Simulation summary

1. Bi₃AsSe₂ (space group C2/c), (010) surface plane, thickness t = 20.7 Å: HISS E_vac − E_F 3.79 eV
2. La₃CrAl₃Ge₂ (space group P-62m), (10-10) surface plane, thickness t = 18.6 Å: HSE06 E_vac − E_F 2.55 eV
3. Au₂SnSb₂ (space group R-3m), (10-11) surface plane, thickness t = 10.6 Å: GGA-PBEsol E_vac − E_F 4.70 eV
4. Co₂Ag₃Cu (space group P3m1), (11-20) surface plane, thickness t = 8.1 Å: BEEF-vdW E_vac − E_F 4.42 eV
5. TaAlB (space group Cmcm), (001) surface, 4.6 Å film: GGA-PBEsol E_vac − E_F 4.18 eV
6. Pd2AgGa (space group P4/mmm), (110) surface, 8.2 Å film: LDA E_vac − E_F 4.84 eV
7. Co₃Si (space group Cmcm), (010) surface plane, thickness t = 7.3 Å: GGA-PBEsol E_vac − E_F 4.92 eV
8. CaMg₄La₅ (space group P4/mmm), (110) surface plane, thickness t = 8.3 Å: GGA-PBEsol E_vac − E_F 3.19 eV
9. La₅FeAg₂ (space group Pbam), (010) surface plane, thickness t = 12.2 Å: HSE06 E_vac − E_F 3.03 eV
10. Y₆N₅F, thin film exposing the (010) face, approx. thickness: 10 Å, orientation: {110} (parent cubic basis), substitution: In for outermost Y: rev-vdW-DF2 E_vac − E_F 4.57 eV
11. Hf₂Co₃Ge, thin film exposing the (10-10) face, ~9 Å thick, indexed on the ordered crystal's axes, outermost Co replaced by Cu: HSE06 E_vac − E_F 4.21 eV
12. LiTaIrAl (space group F-43m), (110) surface plane, thickness t = 15.1 Å: GGA-PBEsol E_vac − E_F 3.82 eV
13. MgScNi (space group P4/mmm), (110) surface plane, thickness t = 6.7 Å: GGA-PBEsol E_vac − E_F 3.67 eV
14. LaZn₂In (space group Pmma), (001) surface plane, thickness t = 15.3 Å: r2SCAN+SOC E_vac − E_F 3.49 eV
15. Zr8N2O (space group C2/m), (010) surface, 11.5 Å film: r2SCAN+rVV10 E_vac − E_F 3.06 eV
16. Sc₂Cu₂Sn (space group P4/mbm), (101) surface plane, thickness t = 6.2 Å: r²SCAN E_vac − E_F 3.49 eV